Calculations on the (101) PuTe2 surface (space group No. 129) (7.8-Å-thick slab) with DFT-LDA yield a density of states N(E) averaged over approximately EF ± 0.2 eV of 2.834 states/eV per atom, a near-EF spin polarization of 99.21 % and a maximum local spin moment of 5.001 Bohr magnetons.
With r²SCAN, we obtain for a (100) surface slab of CaFeNiAs2 (ca. 8 Å thick, outermost arsenic exchanged for antimony) a density of states N(E) averaged over approximately EF ± 0.2 eV of 0.405 states/eV per atom, a near-EF spin polarization of -2.86 % and a maximum local spin moment of 2.795 Bohr magnetons.
With GGA-PBEsol, we obtain for the (001) BiGaSe3 surface (space group No. 11) (20.0-Å-thick slab) an electron affinity (EA) of 3.87 eV.
With MS1, we obtain for Ca4Ni4OF23 (space group No. 1) a calculated max. energy gap near EF of 1.616 eV and a calculated ε(lowest unoccupied) − ε(highest occupied) of 1.616 eV.
Calculations on Ga3AlSb4 (space group P-4m2) with HISS yield a calculated max. energy gap near EF of 1.241 eV and a calculated ε(lowest unoccupied) − ε(highest occupied) of 1.241 eV.
With r²SCAN, we obtain for Zn substituting for Co in B2 CoAl (space group Pm-3m) (1 in 16) an energy of substitution of 1.73 eV.
Calculations on a (110) film of YSi2 (about 8 Å thick, with La for the outermost Y) with HSE yield a work function φ of 3.37 eV.
With GGA-PBEsol, we obtain for a Mn-for-Cr substitution (Mn_Cr) in La2CrAl3 (space group No. 194) (1 of 6 replaced) an energy of substitution of -0.35 eV.
Calculations on Ra2AsI (space group No. 166) with GGA-PBEsol yield a calculated Eg^dir of 1.137 eV.
With r²SCAN, we obtain for a Cu-for-Mn substitution (Cu_Mn) (12-fold site) in Mn23C6 (space group No. 225) (1 of 23 replaced) (remark: doubtful) an energy of substitution of -0.22 eV.
Calculations on HfVS4 (space group No. 164) with rVV10 yield a density of states N(E) averaged over approximately EF ± 0.4 eV of 0.435 states/eV per atom, a near-EF spin polarization of 80.70 % and a maximum local spin moment of 1.121 Bohr magnetons.
With HSE, we obtain for the (111) surface of Y6Al2N (space group Fm-3m) (11.0 Å film) a density of states N(E) averaged over approximately EF ± 0.2 eV of 0.780 states/eV per atom.
Calculations on the (001) LiTiSi2O6 clinopyroxene surface (space group No. 15) (9.9-Å-thick slab) with r²SCAN+D3(BJ) yield an ionisation energy of 5.86 eV.
Calculations on a (100) surface slab of TaNb2W2Mo (thickness: approx. 10 Å, indexing: ordered cell, substitution: Ti for outermost Mo) with GGA-PBEsol yield a work function φ of 3.90 eV.
Calculations on a neutral Li vacancy (site 3 of 5) in Li8TeSe3O16 (space group P2) (28-atom cell) with RS-DDH yield a net spin magnetic moment per cell of 1 Bohr magnetons.
With DFT-LDA, we obtain for Rb2TaCl6 (space group No. 225) a density of states N(E) averaged over approximately EF ± 0.2 eV of 1.040 states/eV per atom.
Calculations on ordered Mg0.5Zn1.5GeO4 (space group No. 166) with rigid-ion Morse (force field) yield an atomic volume of 10.1 Å^3/atom.
Calculations on a Pb-for-In substitution (Pb_In) in Ti2In (space group No. 139) (1 of 9 replaced) with SOGGA (remark: doubtful: it includes the strain energy of another functional's geometry) yield an energy of substitution of 0.20 eV.
With GGA-PBEsol, we obtain for Cu4Al (space group I4/m) a calculated energy band gap of 0.00 eV.
With r²SCAN, we obtain for the (001) ScNiP surface (space group No. 62) (14.0-Å-thick slab) an average distance from each atom to its closest neighbor of 2.409 Å, a geometric slab thickness excluding atomic radii of 13.08 Å and a minimum distance between any two atoms of 2.236 Å.
With HISS, we obtain for Pb3O4 (space group No. 55) a calculated max. energy gap near EF of 2.446 eV and a calculated ε(lowest unoccupied) − ε(highest occupied) of 2.446 eV. Measurements on Pb3O4 (red lead, P42/mbc) find a band gap of 2.14 eV.
Calculations on BaPd4B (space group Pnma) with GGA-PBEsol yield a density of states N(E) averaged over approximately EF ± 0.4 eV of 0.292 states/eV per atom.
Calculations on the (110) Ta2RuNiSn2 surface (space group No. 122) (4.3-Å-thick slab) with HSE (remark: doubtful) yield a calculated energy band gap of 0.38 eV.
With SG4, we obtain for the (100) HfNiGe surface (space group No. 62) (9.7-Å-thick slab) a calculated energy band gap of 0.00 eV.
Calculations on a neutral Mg vacancy in Mg2Sc2Cu (space group I4/mmm) (25-atom cell, from the pure elements) with r²SCAN+rVV10 yield an E_f of 1.45 eV.
With MACE-MPA-0 (machine-learned potential), we obtain for SrAu2Zn2 (space group No. 139) a bulk elastic modulus of 58 GPa.
Calculations on WMo11 (space group No. 71) with optB88-vdW yield a density of states N(E) averaged over approximately EF ± 0.4 eV of 0.675 states/eV per atom.
With r²SCAN, we obtain for a neutral O vacancy defect (Vac_O) (site 1 of 5) in Ba2NiTe4O10Cl2 (space group No. 2) (38-atom simulation cell) a calculated max. energy gap near EF of 2.005 eV and a calculated ε(lowest unoccupied) − ε(highest occupied) of 2.005 eV.
Calculations on the (100) Sc5SeS5 surface (space group No. 12) (16.4-Å-thick slab) with v2-sregTM yield a work function φ of 3.53 eV.
Calculations on the (10-10) LaPt2Ga surface (space group No. 194) (15.2-Å-thick slab) with HSE yield a work function φ of 3.61 eV.
With GGA-PBEsol, we obtain for RhCo2NiAl4 (space group No. 166) a cell length a of 4.071 Å, a lattice constant c of 19.97 Å, a crystal density of 6.735 g cm⁻³, an average distance from each atom to its closest neighbor of 2.462 Å and a minimum distance between any two atoms of 2.454 Å.
Calculations on Co7Cu2Ag (space group No. 38) with EAM (force field) yield an atomic volume of 12.0 Å^3/atom.